DFT results

* LiCaAl2 (space group R-3m): DFT-r2SCAN average volume per atom 20.6 Å3/atom